## A15 Nb3Al, point defect W_Al, on 1 of 8 sublattice sites
HSE06 results
density of states within about 0.4 eV of the Fermi level: 0.891 states/eV per atom

## C3 Ta2 Ti1 (P-3m1), point defect Si_C (site 4 of 4), on 1 of 24 sublattice sites
r2SCAN results
density of states within about 0.4 eV of the Fermi level: 0.287 states/eV per atom

## N2 Ti4 Zn1 (Cmcm), neutral point defect V_Zn, supercell of 42 atoms
r2SCAN results
density of states within about 0.4 eV of the Fermi level: 0.460 states/eV per atom

## YGa2Sb (P4/mmm)
r²SCAN+D3(BJ)+SOC results
density of states within about 0.4 eV of the Fermi level: 0.340 states/eV per atom

## Ge1 La3 Pt3 (P-1), point defect Zn_Ge, on 1 of 4 sublattice sites
MS0 results
density of states within about 0.4 eV of the Fermi level: 0.681 states/eV per atom

## C2 Si1 V4 (Cmcm)
r2SCAN results
density of states within about 0.4 eV of the Fermi level: 0.561 states/eV per atom

## Mg3CuAl3Ge2 (P31m)
HSE06 results
density of states within about 0.4 eV of the Fermi level: 0.225 states/eV per atom

## Al2 Co1 Cu3 Hf2 (P3m1), point defect Cd_Cu (next to 3 Al, 3 Co, 1 Cu and 4 Hf), on 1 of 12 sublattice sites
SOGGA11 results
density of states within about 0.4 eV of the Fermi level: 0.501 states/eV per atom

## Al4 Co1 Cu3 (P4/mmm), point defect Si_Al (next to 6 Al and 8 Cu), on 1 of 16 sublattice sites
PBEsol results
density of states within about 0.4 eV of the Fermi level: 0.318 states/eV per atom
spin polarisation near the Fermi level: -5.92 %
net spin moment of the cell: 1.239 μB
largest spin moment on one atom: 0.361 μB

## Ir3 Si1 (I4/mcm), point defect Cd_Ir (12-fold site), x_Cd = 16.7%
PBEsol results
density of states within about 0.4 eV of the Fermi level: 0.472 states/eV per atom

## Ba6PtAu2P (R3)
rev-vdW-DF2 results
density of states within about 0.4 eV of the Fermi level: 0.739 states/eV per atom

## Al3 Ga2 Zn2 (P-1), neutral point defect V_Al (next to 6 Al, 3 Ga and 3 Zn), supercell of 28 atoms
HSE06 results
density of states within about 0.4 eV of the Fermi level: 0.329 states/eV per atom

## La2 Rh1 Se1 (R-3m), point defect Cl_Se, on 1 of 7 sublattice sites
HSE06 results
density of states within about 0.4 eV of the Fermi level: 0.462 states/eV per atom

## Ga3 Ir1 Y2 (P63/mmc), point defect Al_Ga, on 1 of 18 sublattice sites
r²SCAN+D3(BJ)-ATM+SOC results
density of states within about 0.4 eV of the Fermi level: 0.424 states/eV per atom

## Ba1 Ru4 Sb12 (Im-3), point defect Fe_Ru, on 1 of 8 sublattice sites
optPBE-vdW results
density of states within about 0.4 eV of the Fermi level: 0.598 states/eV per atom
spin polarisation near the Fermi level: -11.02 %
net spin moment of the cell: 1.014 μB
largest spin moment on one atom: 0.888 μB

## Ca2Au2AsSb (P3m1), neutral Au-on-As antisite, 24-atom cell
HSE06 results
density of states within about 0.4 eV of the Fermi level: 0.125 states/eV per atom